DFT results

At the r²SCAN level, TiZn2Al (space group P4/mmm) shows a states at the Fermi level of 0.35 per eV per atom.

At the r²SCAN level, Ag5Zn2Al5 (space group C2/m) shows a states at the Fermi level of 0.27 per eV per atom.

At the r²SCAN level, SmCuSi (space group P63/mmc) shows a states at the Fermi level of 0.45 per eV per atom.

According to r²SCAN+rVV10, Ba2Ge2Bi (space group P4/mbm) has a states at the Fermi level of 0.33 per eV per atom.

At the r²SCAN+rVV10 level, PbEu2S3 (space group P-3m1) shows a states at the Fermi level of 0.10 per eV per atom.

At the r²SCAN+rVV10 level, Ag7SnTe6 (space group R3) shows a states at the Fermi level of 0.45 per eV per atom.

According to r²SCAN, CrRu2 (space group C2/m) has a states at the Fermi level of 0.76 per eV per atom.

According to r²SCAN, Ba5Ag4In (space group P4/mmm) has a states at the Fermi level of 0.86 per eV per atom.

At the r²SCAN level, Zr2PdBe2 (space group P4/mbm) shows a states at the Fermi level of 0.63 per eV per atom.

At the r²SCAN level, BaCaGa4 (space group Imm2) shows a states at the Fermi level of 0.16 per eV per atom.

According to r²SCAN, LaY2Al6 (space group P6/mmm) has a states at the Fermi level of 0.45 per eV per atom.

According to r²SCAN, Sm2Zn17 (space group R-3m) has a states at the Fermi level of 0.20 per eV per atom.